trigonal BaPbTeO₆ [P312, No. 149] was studied in DFT (r2SCAN), where its largest principal value of the r2SCAN BTE lattice thermal conductivity tensor at 300 K equals 4.42 W/m-K.

PrGaTe2 [P21/m] was studied in r2SCAN+rVV10, where its largest principal value of the r2SCAN BTE lattice thermal conductivity tensor at 300 K equals 1.22 W/m-K.

orthorhombic BaSiN₂ [Cmce, No. 64] was studied in DFT (r2SCAN), where its largest principal value of the r2SCAN BTE lattice thermal conductivity tensor at 300 K equals 9.96 W/m-K.

rhombohedral TiNb₃O₆ [R3̄, No. 148] was studied in DFT (r2SCAN), where its largest principal value of the r2SCAN BTE lattice thermal conductivity tensor at 300 K equals 13.02 W/m-K.

trigonal SiSe₂ [P3̄m1, No. 164] was studied in r2SCAN+rVV10, where its largest principal value of the r2SCAN BTE lattice thermal conductivity tensor at 300 K equals 19.34 W/m-K.

hexagonal CaAs [P6̄2m, No. 189] was studied in r2SCAN+rVV10, where its largest principal value of the r2SCAN BTE lattice thermal conductivity tensor at 300 K equals 5.70 W/m-K.

Within DFT (r2SCAN), Suzuki-phase Na₆MgBr₈ is found to have a largest principal value of the r2SCAN BTE lattice thermal conductivity tensor at 300 K of 0.95 W/m-K.

Within DFT (r2SCAN), alpha-AgGaO2 [R-3m] (temperature: 300) is found to have a largest principal value of the r2SCAN BTE lattice thermal conductivity tensor at 300 K of 28.84 W/m-K, a κL (avg., isotopically pure, 300 K, r2SCAN-BTE) of 23.63 W/m-K, a Γ_4ph/Γ_total of heat-carrying phonons at 300 K (r2SCAN, BTE) of 13.9 %, a MFP below which phonons contribute 50% of κ_lat at 300 K (r²SCAN, BTE) of 42.9 nm, a lattice contribution to the thermal conductivity along a at 300 K (Boltzmann transport, r2SCAN functional) of 20.56 W/m-K and a component of the lattice thermal conductivity tensor along b at 300 K (DFT-r2SCAN, BTE) of 20.56 W/m-K.

Within r2SCAN+rVV10, tetragonal CsLiZnO₂ [I4̄m2, No. 119] is found to have a largest principal value of the r2SCAN BTE lattice thermal conductivity tensor at 300 K of 7.99 W/m-K and a lattice thermal conductivity relative to bulk for a grain size of 50 nm at 300 K (dispersion-corrected r2SCAN) of 71 %.

orthorhombic CsLuCdTe₃ [Cmcm, No. 63] was studied in DFT (r2SCAN), where its largest principal value of the r2SCAN BTE lattice thermal conductivity tensor at 300 K equals 1.34 W/m-K.

tetragonal Ag₂GaBO₄ [I4̄, No. 82] was studied in DFT (r2SCAN), where its largest principal value of the r2SCAN BTE lattice thermal conductivity tensor at 300 K equals 1.60 W/m-K.

Within DFT (r2SCAN), rhombohedral CdAl₄Sb₄S [R3m, No. 160] is found to have a largest principal value of the r2SCAN BTE lattice thermal conductivity tensor at 300 K of 14.77 W/m-K.